{"compound": "BaPr2CoS5", "space_group": "I4/mcm", "method": "r2SCAN", "Ba-projected ⟨ωph⟩ [cm-1]": 72, "Pr-projected ⟨ωph⟩ [cm-1]": 110, "Co-projected ⟨ωph⟩ [cm-1]": 186, "S-projected ⟨ωph⟩ [cm-1]": 213}
{"compound": "Al4SnS7", "space_group": "Pmn21, #31", "method": "r2SCAN", "Al-projected ⟨ωph⟩ [cm-1]": 329, "Sn-projected ⟨ωph⟩ [cm-1]": 85, "S-projected ⟨ωph⟩ [cm-1]": 251}
{"compound": "SrGd2O4", "space_group": "Pnma, #62", "method": "r2SCAN", "Sr-projected ⟨ωph⟩ [cm-1]": 134, "Gd-projected ⟨ωph⟩ [cm-1]": 140, "O-projected ⟨ωph⟩ [cm-1]": 354}
{"compound": "WSb2O6", "space_group": "P21, #4", "method": "r2SCAN", "W-projected ⟨ωph⟩ [cm-1]": 198, "Sb-projected ⟨ωph⟩ [cm-1]": 155, "O-projected ⟨ωph⟩ [cm-1]": 437}
{"compound": "Rb2NbF6", "space_group": "P-3m1", "method": "r2SCAN", "Rb-projected ⟨ωph⟩ [cm-1]": 79, "Nb-projected ⟨ωph⟩ [cm-1]": 243, "F-projected ⟨ωph⟩ [cm-1]": 251}
{"compound": "CoTi(PO4)2", "space_group": "P-1", "method": "r2SCAN+U", "Co-projected ⟨ωph⟩ [cm-1]": 183, "Ti-projected ⟨ωph⟩ [cm-1]": 337, "P-projected ⟨ωph⟩ [cm-1]": 632, "O-projected ⟨ωph⟩ [cm-1]": 520}
{"compound": "BeAs2", "space_group": "P21/c, #14", "method": "r2SCAN", "Be-projected ⟨ωph⟩ [cm-1]": 496, "As-projected ⟨ωph⟩ [cm-1]": 187}
{"compound": "CuSi2P3", "space_group": "Cc, #9", "method": "r2SCAN", "Cu-projected ⟨ωph⟩ [cm-1]": 160, "Si-projected ⟨ωph⟩ [cm-1]": 349, "P-projected ⟨ωph⟩ [cm-1]": 324}
{"compound": "SnNbMoO6", "space_group": "P42nm, #102", "method": "r2SCAN+U", "Sn-projected ⟨ωph⟩ [cm-1]": 207, "Nb-projected ⟨ωph⟩ [cm-1]": 237, "Mo-projected ⟨ωph⟩ [cm-1]": 227, "O-projected ⟨ωph⟩ [cm-1]": 449}
{"compound": "lithium hexahydroxyplatinate (Li2Pt(OH)6)", "space_group": "P-3, #147", "method": "r2SCAN+rVV10", "Li-projected ⟨ωph⟩ [cm-1]": 338, "Pt-projected ⟨ωph⟩ [cm-1]": 184, "O-projected ⟨ωph⟩ [cm-1]": 441, "H-projected ⟨ωph⟩ [cm-1]": 1709}
{"compound": "BaEr2Se4", "space_group": "Pnma, #62", "method": "r2SCAN+rVV10", "Ba-projected ⟨ωph⟩ [cm-1]": 90, "Er-projected ⟨ωph⟩ [cm-1]": 102, "Se-projected ⟨ωph⟩ [cm-1]": 138}
{"compound": "Zn2SnGeN4", "space_group": "Pmn21", "method": "r2SCAN", "Zn-projected ⟨ωph⟩ [cm-1]": 185, "Sn-projected ⟨ωph⟩ [cm-1]": 189, "Ge-projected ⟨ωph⟩ [cm-1]": 276, "N-projected ⟨ωph⟩ [cm-1]": 563}
{"compound": "ZnNiFe4O8", "space_group": "R3m, #160", "method": "r2SCAN+U", "Zn-projected ⟨ωph⟩ [cm-1]": 184, "Ni-projected ⟨ωph⟩ [cm-1]": 202, "Fe-projected ⟨ωph⟩ [cm-1]": 249, "O-projected ⟨ωph⟩ [cm-1]": 441}
{"compound": "octalithium silicate (Li8SiO6)", "space_group": "P63cm, #185", "method": "r2SCAN", "Li-projected ⟨ωph⟩ [cm-1]": 453, "Si-projected ⟨ωph⟩ [cm-1]": 588, "O-projected ⟨ωph⟩ [cm-1]": 448}
{"compound": "Cd2P2Se6", "space_group": "R-3", "method": "r2SCAN+rVV10", "Cd-projected ⟨ωph⟩ [cm-1]": 84, "P-projected ⟨ωph⟩ [cm-1]": 374, "Se-projected ⟨ωph⟩ [cm-1]": 139}
{"compound": "Gd2W2O9", "space_group": "P21/c", "method": "r2SCAN", "Gd-projected ⟨ωph⟩ [cm-1]": 123, "W-projected ⟨ωph⟩ [cm-1]": 199, "O-projected ⟨ωph⟩ [cm-1]": 458}